Simulation summary

[DFT (r2SCAN)] distrontium stannate [Cmce, orthorhombic]: lowest optical phonon at the zone centre (negative if imaginary) = 17.14 cm⁻¹